DFT results

At the r²SCAN level, tetragonal ZrCu4S4 (space group I-42m) shows a static dielectric constant of 9.7.
According to GGA-PBEsol, rhombohedral Bi4Rh4Se3S (space group R3) (remark: doubtful) has a static dielectric constant of 42.1.
According to r2SCAN+D4, monoclinic BaSiP2O8 (space group C2/m) (at 3 GPa) has a static dielectric constant of 7.4.
According to r²SCAN, orthorhombic BiInY2O7 (space group Ama2) has a static dielectric constant of 19.3.
At the GGA-PBEsol level, tetragonal GaCuBe2Te4 (space group I-42m) shows a static dielectric constant of 11.4.
According to GGA-PBEsol, rhombohedral AuBa2O2Cl (space group R-3m) (-1% biaxial strain in the (11-20) plane) has a static dielectric constant of 9.1.
According to GGA-PBEsol, monoclinic NaAsSe3 (space group C2/m) (remark: doubtful) has a static dielectric constant of 39.2.
According to GGA-PBEsol, orthorhombic Zn4BeSe3Te2 (space group Imm2) (-0.5% uniaxial strain along [010]) (remark: doubtful) has a static dielectric constant of 10.5.
According to GGA-PBEsol, BeTe (space group P42/mnm) (-2% uniaxial strain along [110]) has a static dielectric constant of 8.2.
According to r²SCAN, rhombohedral TiLa2SrO6 (space group R-3) has a static dielectric constant of 43.5.
At the r²SCAN level, Bi3SbIn4O12 (space group Pm) shows a static dielectric constant of 38.0.
Measurements on unstrained MgTiO3 (R-3) find a static permittivity of 17. At the GGA-PBEsol level, geikielite (magnesium titanate) (-3.6% uniaxial strain along [1-100]) shows a static dielectric constant of 18.5.